Computed values

Task: estimate the r²SCAN+rVV10 result for hydroxylated wurtzite ZnO(0001), with 5.6 bridging OH per nm², after adsorbing 7.4 HF per nm² (1.08 nm² cell) (remark: a rebuilt layer, which a real surface needn't reach; from a provisional projection; the polar slab has an unscreened field).
Answer: mean O–Zn back-bond ICOHP on the unmodified surface (bonds that stay intact, surface O later lifted and bonded to 2 added H) -1.76 eV and ICOHP_avg of retained O–Zn back bonds following the modification step (lifted surface O coordinated by 2 introduced H) -1.27 eV